Simulation summary

Q: What does r2SCAN give for La2Pd21Si6 (Fm-3m)?
A: The ħω_p is 2.70 eV, the square root of the mean-square Fermi velocity is 3.08 ×10⁵ m/s and the ρλ is 25.2 ×10⁻¹⁶ Ω m².

Task: estimate the r2SCAN result for LiAc2Pt4Si3 (P-4m2).
Answer: ħω_p 3.87 eV, square root of the mean-square Fermi velocity 4.56 ×10⁵ m/s, ρλ 17.5 ×10⁻¹⁶ Ω m², smallest intraband plasma frequency 2.65 eV, largest principal value of ω_p 4.35 eV and best-axis ρλ 14.2 ×10⁻¹⁶ Ω m²

Q: What does r2SCAN give for ScNi5Al2 (I4/mmm)?
A: The ħω_p is 3.47 eV, the square root of the mean-square Fermi velocity is 4.10 ×10⁵ m/s, the ρλ is 18.3 ×10⁻¹⁶ Ω m², the smallest intraband plasma frequency is 3.24 eV, the largest principal value of ω_p is 3.59 eV and the best-axis ρλ is 16.7 ×10⁻¹⁶ Ω m².

Task: estimate the r2SCAN result for AgCuIrF6 (P42nm).
Answer: ħω_p 0.49 eV, square root of the mean-square Fermi velocity 0.59 ×10⁵ m/s, ρλ 132 ×10⁻¹⁶ Ω m², smallest intraband plasma frequency 0.28 eV, largest principal value of ω_p 0.56 eV and best-axis ρλ 100 ×10⁻¹⁶ Ω m²

Task: estimate the r2SCAN result for ZrMnSi (P-62m).
Answer: ħω_p 2.12 eV, square root of the mean-square Fermi velocity 2.61 ×10⁵ m/s, ρλ 32.6 ×10⁻¹⁶ Ω m², smallest intraband plasma frequency 1.61 eV, largest principal value of ω_p 2.89 eV and best-axis ρλ 19.2 ×10⁻¹⁶ Ω m²

Q: What does r2SCAN+rVV10 give for Y6Bi5Sb (C2/m)?
A: The ħω_p is 2.18 eV, the square root of the mean-square Fermi velocity is 6.96 ×10⁵ m/s, the ρλ is 74.0 ×10⁻¹⁶ Ω m², the smallest intraband plasma frequency is 2.17 eV, the largest principal value of ω_p is 2.19 eV and the best-axis ρλ is 72.7 ×10⁻¹⁶ Ω m².

Task: estimate the r2SCAN result for Ca3Cu11 (Immm).
Answer: ħω_p 5.20 eV, square root of the mean-square Fermi velocity 6.90 ×10⁵ m/s, ρλ 13.1 ×10⁻¹⁶ Ω m², smallest intraband plasma frequency 4.17 eV, largest principal value of ω_p 5.66 eV and best-axis ρλ 11.4 ×10⁻¹⁶ Ω m²

Q: What does r2SCAN give for EuAuGe (Imm2)?
A: The ħω_p is 2.69 eV, the square root of the mean-square Fermi velocity is 3.73 ×10⁵ m/s, the ρλ is 29.5 ×10⁻¹⁶ Ω m², the smallest intraband plasma frequency is 2.50 eV, the largest principal value of ω_p is 2.90 eV and the best-axis ρλ is 24.0 ×10⁻¹⁶ Ω m².

Task: estimate the r2SCAN result for Na3Ce2ThS6 (C2/m).
Answer: ħω_p 0.80 eV, square root of the mean-square Fermi velocity 0.95 ×10⁵ m/s, ρλ 84.1 ×10⁻¹⁶ Ω m², smallest intraband plasma frequency 0.55 eV, largest principal value of ω_p 0.94 eV and best-axis ρλ 64.4 ×10⁻¹⁶ Ω m²

Task: estimate the r2SCAN result for LaMgRu (C2/m).
Answer: ħω_p 3.06 eV, square root of the mean-square Fermi velocity 4.31 ×10⁵ m/s, ρλ 24.0 ×10⁻¹⁶ Ω m², smallest intraband plasma frequency 2.32 eV, largest principal value of ω_p 3.83 eV and best-axis ρλ 16.2 ×10⁻¹⁶ Ω m²

Task: estimate the r2SCAN result for Sr4CuTi3O12 (Im-3m).
Answer: ħω_p 1.93 eV, square root of the mean-square Fermi velocity 2.36 ×10⁵ m/s, ρλ 38.0 ×10⁻¹⁶ Ω m² and current spin polarization 65 %

Q: What does r2SCAN give for Sr3Tl5 (Cmcm)?
A: The ħω_p is 2.77 eV, the square root of the mean-square Fermi velocity is 4.53 ×10⁵ m/s, the ρλ is 30.6 ×10⁻¹⁶ Ω m², the smallest intraband plasma frequency is 2.57 eV, the largest principal value of ω_p is 3.07 eV and the best-axis ρλ is 26.3 ×10⁻¹⁶ Ω m².

Q: What does r2SCAN give for A15 Mo3Sn?
A: The ħω_p is 5.33 eV, the square root of the mean-square Fermi velocity is 5.65 ×10⁵ m/s and the ρλ is 9.95 ×10⁻¹⁶ Ω m².

Task: estimate the r2SCAN+rVV10 result for La6Si2AsI3 (C2/m).
Answer: ħω_p 3.00 eV, square root of the mean-square Fermi velocity 4.85 ×10⁵ m/s, ρλ 28.0 ×10⁻¹⁶ Ω m², smallest intraband plasma frequency 1.75 eV, largest principal value of ω_p 3.48 eV and best-axis ρλ 21.1 ×10⁻¹⁶ Ω m²

Task: estimate the r2SCAN result for CoRhSb2 (P-3m1).
Answer: ħω_p 4.68 eV, square root of the mean-square Fermi velocity 5.65 ×10⁵ m/s, ρλ 13.3 ×10⁻¹⁶ Ω m², smallest intraband plasma frequency 4.07 eV, largest principal value of ω_p 4.96 eV and best-axis ρλ 11.8 ×10⁻¹⁶ Ω m²

Q: What does r2SCAN give for Ni12Ga3Sn (P4/mmm)?
A: The ħω_p is 3.25 eV, the square root of the mean-square Fermi velocity is 2.94 ×10⁵ m/s, the ρλ is 16.8 ×10⁻¹⁶ Ω m², the smallest intraband plasma frequency is 2.92 eV, the largest principal value of ω_p is 3.40 eV and the best-axis ρλ is 15.1 ×10⁻¹⁶ Ω m².

Q: What does r2SCAN give for La4RuRh (P21/c)?
A: The ħω_p is 2.46 eV, the square root of the mean-square Fermi velocity is 3.28 ×10⁵ m/s, the ρλ is 28.4 ×10⁻¹⁶ Ω m², the smallest intraband plasma frequency is 2.35 eV, the largest principal value of ω_p is 2.67 eV and the best-axis ρλ is 24.8 ×10⁻¹⁶ Ω m².

Task: estimate the r2SCAN result for Ta6MoCr (I4/mmm).
Answer: ħω_p 6.11 eV, square root of the mean-square Fermi velocity 5.04 ×10⁵ m/s, ρλ 7.03 ×10⁻¹⁶ Ω m², smallest intraband plasma frequency 4.96 eV, largest principal value of ω_p 6.61 eV and best-axis ρλ 5.94 ×10⁻¹⁶ Ω m²

Q: What does r2SCAN give for Rb6(AsF6)F6 (R-3)?
A: The ħω_p is 0.35 eV, the square root of the mean-square Fermi velocity is 0.41 ×10⁵ m/s, the ρλ is 177 ×10⁻¹⁶ Ω m², the smallest intraband plasma frequency is 0.29 eV, the largest principal value of ω_p is 0.44 eV and the best-axis ρλ is 120 ×10⁻¹⁶ Ω m².

Q: What does r2SCAN give for ScNi2RuB (P4/mmm)?
A: The ħω_p is 1.51 eV, the square root of the mean-square Fermi velocity is 3.06 ×10⁵ m/s, the ρλ is 78.4 ×10⁻¹⁶ Ω m², the smallest intraband plasma frequency is 1.34 eV, the largest principal value of ω_p is 1.81 eV and the best-axis ρλ is 61.9 ×10⁻¹⁶ Ω m².

Q: What does r2SCAN give for Mn7ZnN2 (P4/mmm)?
A: The ħω_p is 2.38 eV, the square root of the mean-square Fermi velocity is 3.28 ×10⁵ m/s, the ρλ is 32.5 ×10⁻¹⁶ Ω m², the smallest intraband plasma frequency is 1.63 eV, the largest principal value of ω_p is 2.67 eV and the best-axis ρλ is 27.3 ×10⁻¹⁶ Ω m².

Task: estimate the r2SCAN result for YCoGa3Ge (I4mm).
Answer: ħω_p 3.39 eV, square root of the mean-square Fermi velocity 5.41 ×10⁵ m/s, ρλ 24.2 ×10⁻¹⁶ Ω m², smallest intraband plasma frequency 1.71 eV, largest principal value of ω_p 3.97 eV and best-axis ρλ 17.9 ×10⁻¹⁶ Ω m²

Task: estimate the r2SCAN result for W2NiPt8 (C2/m).
Answer: ħω_p 3.49 eV, square root of the mean-square Fermi velocity 2.85 ×10⁵ m/s, ρλ 12.7 ×10⁻¹⁶ Ω m², smallest intraband plasma frequency 2.89 eV, largest principal value of ω_p 3.93 eV and best-axis ρλ 10.2 ×10⁻¹⁶ Ω m²

Task: estimate the r2SCAN result for BaPd2Si (R-3m).
Answer: ħω_p 5.82 eV, square root of the mean-square Fermi velocity 7.58 ×10⁵ m/s, ρλ 11.9 ×10⁻¹⁶ Ω m², smallest intraband plasma frequency 1.79 eV, largest principal value of ω_p 7.01 eV and best-axis ρλ 8.29 ×10⁻¹⁶ Ω m²